DFT results

r2SCAN run on amorphous phase of InGaZnO4 (270 K/ps quench), 18 O atoms (those within 4 Å of the defect) at an O vacancy holding one H (charge -1; as H on metal; the missing O was bonded to 2 In and 1 Ga; nearest metals Zn at 1.5 Å, In at 1.9 Å, Zn at 2.1 Å, Zn at 2.6 Å and Ga at 3.0 Å) (remark: not checked against measurements; a learned potential made the glass; metals trap two of the electrons, and in HSE06 such forms are almost never as stable as charge +1; includes a lasting rearrangement of the glass; without the cell's charged background, about 0.2 eV higher per unit of positive charge) finished: mean initial-state O 1s core-level shift (CLS) in binding energy vs. the same atoms without the defect = 0.01 eV
r2SCAN run on amorphous In-Ga-Zn-O (In:Ga:Zn = 3:1:2), 12 non-hydroxyl O atoms (those within 4 Å of the defect) at interstitial H (charge +1; as a hydroxyl; nearest metals Zn at 2.3 Å, Zn at 2.3 Å, Zn at 2.5 Å, In at 2.6 Å and In at 2.7 Å) (remark: not checked against measurements; a learned potential made the glass; without the cell's charged background, about 0.2 eV higher per unit of positive charge) finished: mean initial-state O 1s core-level shift (CLS) in binding energy vs. the same atoms without the defect = 0.11 eV